Computed values

Hf(NH)Cl2* → Hf(NH)Cl* + Cl* on Hf/N-terminated HfN(100) was studied in optB88-vdW//rev-vdW-DF2 (remark: the same calculation in rev-vdW-DF2 missed its lab check), where its reaction barrier measured from the adsorbed reactant equals 0.44 eV.
Within optB88-vdW//rev-vdW-DF2, the reaction Co(acac)2* → Co(CH3C(O)CHC(CH2)O)(acac)* + H* on Si-terminated CoSi2(111) precovered with 5.4 Cl per nm² (1.49 nm² cell, acac: acetylacetonate) (remark: the same calculation in rev-vdW-DF2 missed its lab check on clean surfaces' barriers) is found to have a reaction barrier measured from the adsorbed reactant of 0.90 eV and an ETS relative to the gas-phase reactant of -1.97 eV.
Within rev-vdW-DF2, the reaction Al(acac)Cl* → AlCl* + acac* on Al-terminated NiAl(100) (acac: acetylacetonate) (remark: this method missed its lab check; the saddle has no imaginary mode on a rigid slab) is found to have a reaction barrier measured from the adsorbed reactant of 0.94 eV.
Within rev-vdW-DF2, the reaction MoCp(CO)2(NO)* → Mo(cyclo[CCHCHCHCH])(CO)2(NO)* + H* on Mo(321) precovered with 10.8 H per nm² (1.67 nm² cell) (remark: this method missed its lab check on clean surfaces' barriers; an adsorbed state may be short-lived) is found to have a reaction barrier measured from the adsorbed reactant of 1.48 eV.
the reaction SiClN(CH3)2* → N(CH3)2* + SiCl* on Ni/Si-terminated NiSi(010) (axes b < a < c) was studied in RPBE//rev-vdW-DF2, where its reaction barrier measured from the adsorbed reactant equals 0.24 eV.
H2O(ads) → OH(ads) + H(ads) on MeCp-covered Ru(0001) (1.9 MeCp/nm²) (1.59 nm² cell) was studied in r2SCAN+rVV10//rev-vdW-DF2 (remark: the same calculation in rev-vdW-DF2 missed its lab check on clean surfaces' barriers), where its reaction barrier measured from the adsorbed reactant equals 0.69 eV and its reverse activation barrier from the separately adsorbed products equals 1.44 eV.
Within RPBE//rev-vdW-DF2, the reaction Ir(cod)(Cp)* → Ir(cyclo[CCH2CH2CHCHCH2CH2CH])(Cp)* + H* on Ir(211) precovered with 5.5 H per nm² (1.82 nm² cell, cod: 1,5-cyclooctadiene) (remark: an adsorbate's ring lies on the surface, and has nearly left its metal; the barrier may be far too high, as the path may not begin at the reactant's lowest pose; the reactant is unbound in this method, so this means little) is found to have a reaction barrier measured from the adsorbed reactant of 0.51 eV.
the reaction Rh(hfac)(CO)2* → Rh(CO)2* + hfac* on Rh(211) precovered with 5.6 O per nm² (1.78 nm² cell, hfac: hexafluoroacetylacetonate) was studied in rev-vdW-DF2 (remark: this method missed its lab check on clean surfaces' barriers; DFT didn't follow the whole path), where its reaction barrier measured from the adsorbed reactant equals 0.85 eV and its ETS relative to the gas-phase reactant equals -1.28 eV.
Within r2SCAN+rVV10//rev-vdW-DF2, the reaction SiCl* → Cl* + Si* on Si-terminated tetragonal WSi2(112) precovered with 14.5 Si per nm² (1.24 nm² cell) (remark: the same calculation in rev-vdW-DF2 missed its lab check on clean surfaces' barriers; the surface itself rearranges; the layer rearranges into a lower form than its reference; the search may have missed a lower arrangement of the layer) is found to have a reaction barrier measured from the adsorbed reactant of 1.05 eV.
Within rev-vdW-DF2, the reaction Ni(CH2CHCH2)(Cp)* → Ni(CH2CHCH)(Cp)* + H* on Si-terminated NiSi2(111) precovered with 5.2 CH2CHCH2 per nm² (1.15 nm² cell) (remark: this method missed its lab check on clean surfaces' barriers; the surface itself rearranges; the layer rearranges into a lower form than its reference; the layer has a lower arrangement that the search missed; counts from the reactant's rearranged layer; the top may be too high, as its layer is in a higher form than the reactant's; the search may have missed a lower arrangement of the layer) is found to have a reaction barrier measured from the adsorbed reactant of 1.96 eV.
Within rev-vdW-DF2, the decomposition of adsorbed SiBrCH3 to adsorbed SiCH3 and adsorbed Br on silicon-terminated HfSi(210) (indexed with b < c < a) (remark: this method missed its lab check; only an estimate, as no saddle converged; the top lies below the separated reactants or products) is found to have a reaction barrier measured from the adsorbed reactant of 0.08 eV.
Within RPBE//rev-vdW-DF2, SiH3CH3* splitting into CH3* and SiH3* on the (111) facet of C54-TiSi2, Si-terminated, with 10.3 Cl per nm² preadsorbed (1.36 nm² cell) (remark: the surface itself rearranges; the layer rearranges into a lower form than its reference; the layer has a lower arrangement that the search missed; the barrier may be too high, as the path starts above the reactants' lowest state; counts from the reactant's rearranged layer; the top may be too high, as its layer is in a higher form than the reactant's; may include a further rebuilding of the surface; the reactant is unbound in this method, so this means little) is found to have a reaction barrier measured from the adsorbed reactant of 4.06 eV.